Within r²SCAN, HfCuSi (space group Pnma) is found to have an enthalpy of formation of -0.6 eV/atom.
Within r²SCAN, tetragonal Al4P5Si7 (space group P-4m2, #115) is found to have an enthalpy of formation of -0.3 eV/atom.
Within r²SCAN, monoclinic F3MoO2Tl (space group P2_1, #4) is found to have an enthalpy of formation of -2.3 eV/atom.
FTl-I was studied in optB86b-vdW, where its enthalpy of formation equals -1.8 eV/atom. Experimentally, FTl (orthorhombic, Pbcm) has a formation enthalpy of -327 kJ/mol (298 K).
tetragonal Ca2Ir (space group I4/mcm, #140) was studied in r2SCAN+rVV10, where its enthalpy of formation equals -0.3 eV/atom.
Within r²SCAN, Ba2CoS3 (space group Pnma) is found to have an enthalpy of formation of -1.8 eV/atom.
SnPO3F (space group Cc) was studied in GGA-PBEsol, where its enthalpy of formation equals -2.1 eV/atom.
Mg2Zr2Se2S3 (space group P-3m1) was studied in r²SCAN, where its enthalpy of formation equals -1.6 eV/atom.
Within r²SCAN, orthorhombic BiLiO2 (space group Pccm, #49) is found to have an enthalpy of formation of -1.6 eV/atom.
alpha-Hg2MoO4 (space group C2/c, #15) was studied in r2SCAN+rVV10, where its enthalpy of formation equals -1.4 eV/atom.
Within r2SCAN+rVV10, orthorhombic N3Nd2Th (space group Immm, #71) is found to have an enthalpy of formation of -1.8 eV/atom.
Within r2SCAN+rVV10, Cs2TlBeI5 (space group I4/mcm) is found to have an enthalpy of formation of -1.2 eV/atom.
Within r2SCAN+rVV10, orthorhombic C2OsTh (space group Amm2, #38) is found to have an enthalpy of formation of -0.2 eV/atom.
orthorhombic NSi (space group Cmc2_1, #36) was studied in r²SCAN, where its enthalpy of formation equals -1.0 eV/atom.
Within r²SCAN, triclinic B6Rh2Ru4Ta3 (space group P1, #1) is found to have an enthalpy of formation of -0.6 eV/atom.
Within r²SCAN, Sm2CF2 (space group P-3m1) is found to have an enthalpy of formation of -2.6 eV/atom.
monoclinic Ge2P3SbZn2 (space group C2, #5) was studied in HSE, where its enthalpy of formation equals -0.2 eV/atom.
LaRhPb (space group P-62m) was studied in r²SCAN, where its enthalpy of formation equals -0.8 eV/atom.
Within r2SCAN+rVV10, orthorhombic AuLiNa2Te2 (space group Ibam, #72) is found to have an enthalpy of formation of -0.8 eV/atom.
tetragonal As2Ti3Zr (space group I4/mmm, #139) was studied in r²SCAN, where its enthalpy of formation equals -1.0 eV/atom.
Within GGA-PBEsol, tetragonal Al2Pd2Sr (space group I4/mmm, #139) is found to have an enthalpy of formation of -0.7 eV/atom.
Within r2SCAN+D4, monoclinic BiIO6Th (space group Pc, #7) is found to have an enthalpy of formation of -1.9 eV/atom.
Within r2SCAN+rVV10, orthorhombic CaS4SiSn (space group Pnma, #62) is found to have an enthalpy of formation of -1.2 eV/atom.
Within r²SCAN, trigonal HfN2SeZr (space group P-3m1, #164) is found to have an enthalpy of formation of -1.9 eV/atom.
cubic KNaO (space group F-43m, #216) was studied in r²SCAN, where its enthalpy of formation equals -1.2 eV/atom.
Within HSE, monoclinic CdNa2P2Zn (space group P2_1/m, #11) is found to have an enthalpy of formation of -0.4 eV/atom.
Ba2Mg (space group I4/mcm) was studied in r²SCAN, where its enthalpy of formation equals 0.0 eV/atom.
tetragonal RuSiSr (space group P4/nmm, #129) was studied in LDA, where its enthalpy of formation equals -0.6 eV/atom.
trigonal NaPSn (space group P3m1, #156) was studied in r2SCAN+rVV10, where its enthalpy of formation equals -0.4 eV/atom.
Within r²SCAN, rhombohedral Bi2O3 (space group R32, #155) is found to have an enthalpy of formation of -1.1 eV/atom. When Bi2O3 (P21/c) is measured, the formation enthalpy is -573.9 kJ/mol.
Within r2SCAN+rVV10, rhombohedral HNaS (space group R3m, #160) is found to have an enthalpy of formation of -0.8 eV/atom. Experiment gives HNaS (R-3m) a formation enthalpy of -237.23 kJ/mol (298 K).
cubic CsLiO4W (space group F-43m, #216) was studied in r²SCAN, where its enthalpy of formation equals -2.4 eV/atom.